| formula | space group | case | functional | remark | result |
|---|---|---|---|---|---|
| RuNiAl2 | P4/mmm | -1.5% biaxial strain in the (001) plane | DFT (PBEsol) | - | density of states within about 0.2 eV of the Fermi level 0.346 states/eV per atom; mean Fermi velocity 5.410 10⁵ m/s; energy relative to the unstrained cell 6.159 meV/atom; mean in-plane stress, positive in tension -5.330 GPa |
| InGaAs2 | No. 166 | - | r²SCAN+rVV10 | - | density of states within about 0.2 eV of the Fermi level 0.522 states/eV per atom |
| Mo2Ru2NiSi4 | P3m1 | - | MS2 | - | density of states within about 0.2 eV of the Fermi level 0.621 states/eV per atom |
| AlCd2 | No. 139 | - | DFT (PBE) | - | density of states within about 0.2 eV of the Fermi level 0.349 states/eV per atom; mean Fermi velocity 11.76 10⁵ m/s |
| Pd | Fm-3m | - | WC | - | density of states within about 0.2 eV of the Fermi level 2.128 states/eV per atom; mean Fermi velocity 2.973 10⁵ m/s |
| ScTe | No. 194 | +2% uniaxial strain along [0001] | AM05 | doubtful: the average over energy may be far from the value at the Fermi level itself, and can even change the other way | density of states within about 0.2 eV of the Fermi level 0.588 states/eV per atom |
| AgIn | No. 12 | -1.2% biaxial strain in the (001) plane | SCAN | - | density of states within about 0.2 eV of the Fermi level 0.292 states/eV per atom; mean Fermi velocity 12.68 10⁵ m/s |
| Ti2SSe3 | - | nanosheet, -0.75% uniaxial strain in its plane, at right angles to a shortest lattice vector | DFT (r2SCAN) | doubtful | density of states within about 0.2 eV of the Fermi level 0.206 states/eV per atom |
| W3Se4 | - | nanosheet | SCAN | - | density of states within about 0.2 eV of the Fermi level 0.387 states/eV per atom |
| Mg2Ni3Ga | R-3m | +1.5% uniaxial strain along [1-100] | DFT (LDA) | - | density of states within about 0.2 eV of the Fermi level 0.455 states/eV per atom; energy relative to the unstrained cell 1.782 meV/atom; uniaxial stress, positive in tension 2.850 GPa |
| Pb4SiGe5 | No. 44 | - | DFT (LDA) | - | density of states within about 0.2 eV of the Fermi level 0.152 states/eV per atom |
| RhPt | No. 166 | -1.5% biaxial strain in the (10-10) plane | DFT (PBEsol) | - | density of states within about 0.2 eV of the Fermi level 1.617 states/eV per atom; mean Fermi velocity 4.456 10⁵ m/s; energy relative to the unstrained cell 9.266 meV/atom; mean in-plane stress, positive in tension -7.174 GPa |